DFT results

Sr2Rh5Zn5 [Pmmm] by SOGGA11 => density of states within about 0.4 eV of the Fermi energy 0.608 states/eV per atom
hexagonal Ni₂Ge [No. 194], substitutional aluminum impurity at the nickel site (14-fold site), 4.17% Al substitution by optB86b-vdW => density of states within about 0.4 eV of the Fermi energy 0.538 states/eV per atom
CaMnOS [Cmc21], (100) surface, 3.7 Å film by DFT-HSE06 (remark: not the ground state; doubtful: the cells may differ in a second way, such as a distortion that only some of them made, so their differences needn't come from the stated change) => nearest-neighbor distance averaged over all atoms 2.107 Å, slab thickness d between the centres of the outermost atoms 3.981 Å, minimum interatomic distance 1.928 Å
orthorhombic PtTiZr₄ [No. 38] by DFT-PBEsol => density of states within about 0.4 eV of the Fermi energy 1.200 states/eV per atom, ΔH_mix relative to Ti₅Pt (Cmmm) and Zr₅Pt (Cmmm) 19.68 meV/atom
trigonal CrMoW [No. 156], neutral chromium monovacancy (next to 3 Cr, 5 Mo and 6 W), 36-atom supercell, referenced to the pure elements by DFT-HSE06 (remark: doubtful: it includes the strain energy of another functional's geometry) => E_form 2.55 eV
tetragonal Ga₂CuNiIr₄ [No. 123] by DFT-r2SCAN => density of states within about 0.4 eV of the Fermi energy 0.638 states/eV per atom, DOS spin polarization near EF -19.71 %, largest single-site spin moment (m_max) 1.145 μ_B
Cd4ZnS4Se [Cm], neutral S vacancy (site 3 of 4), 30-atom cell, from the pure elements by DFT-r2SCAN => E_form 3.27 eV
tetragonal NiPdLa₄ [No. 124] by DFT-r2SCAN (remark: doubtful: it includes the strain energy of another functional's geometry) => ΔEf -0.32 eV atom⁻¹
hexagonal Hf₅Si₃ [No. 193], substitutional scandium impurity at the hafnium site (15-fold site), 5% Sc substitution by DFT-PBEsol => density of states within about 0.4 eV of the Fermi energy 0.471 states/eV per atom
triclinic AuMgF₅ [No. 2], neutral gold-on-magnesium antisite defect, simulation box of 28 atoms by r2SCAN+D3(BJ) => net μ_spin per cell 1 μ_B, largest single-site spin moment (m_max) 0.548 μ_B
orthorhombic Al₂Ru [No. 70], substitutional copper impurity at the ruthenium site, substitution level 1/8 by r2SCAN+rVV10 => theoretical HOMO-LUMO energy gap ΔEHL 0.000 eV
rhombohedral BiIn₂Te [No. 166], neutral bismuth-on-indium antisite defect, 28-atom supercell, referenced to the pure elements by PET-OMAD-S (machine-learned potential) => E_form -0.02 eV